Calculated properties

With r²SCAN, we obtain for an O atom (bonded to 2 In and 1 Zn; 3.59 Å from the defect) at an O vacancy holding one H (charge -1; as H on metal; the missing O was bonded to 1 In, 2 Ga and 1 Zn; nearest metals Ga at 1.8 Å, Ga at 2.1 Å, In at 2.3 Å, Zn at 2.4 Å and In at 3.7 Å) in amorphous InGaZnO4 (remark: such values missed their lab check; a learned potential made the glass; metals trap two of the electrons, and in HSE06 such forms are almost never as stable as charge +1) a nuclear quadrupole coupling constant C_Q of ¹⁷O of 4.86 MHz and an asymmetry parameter η of the electric field gradient tensor of 0.57. Calculations on an O atom (bonded to 1 Ga and 2 Zn at 1.82 to 1.96 Å) in amorphous multicomponent oxide with In, Ga and Zn cations in a mole ratio of 4:2:3 (defect-free quenched configuration #4) with r2SCAN with semicore states (remark: such values missed their lab check; a learned potential made the glass) yield a nuclear quadrupole coupling constant C_Q of ¹⁷O of 5.79 MHz. Calculations on an O atom (bonded to 3 Ga at 1.86 to 1.90 Å) (the 2nd highest in coupling of 3 such) in non-crystalline Ga-Zn oxide of metal composition Ga:Zn = 5:1 (defect-free quenched configuration #2) with HSE06 on r2SCAN geometries (remark: such values missed their lab check; a learned potential made the glass) yield a nuclear quadrupole coupling constant C_Q of ¹⁷O of 5.44 MHz. With r²SCAN, we obtain for an O atom (bonded to 2 Ga and 1 Zn; 3.72 Å from the defect) at an O vacancy holding two H (charge +2; as one H on metal and a hydroxyl; the missing O was bonded to 2 In, 1 Ga and 1 Zn; nearest metals Zn at 2.0 Å, Ga at 2.1 Å, In at 2.5 Å, In at 2.9 Å and Ga at 3.2 Å) in amorphous In-Ga-Zn oxide (In:Ga:Zn = 1:2:1) (remark: such values missed their lab check; a learned potential made the glass) a nuclear quadrupole coupling constant C_Q of ¹⁷O of 5.49 MHz and an asymmetry parameter η of the electric field gradient tensor of 0.52.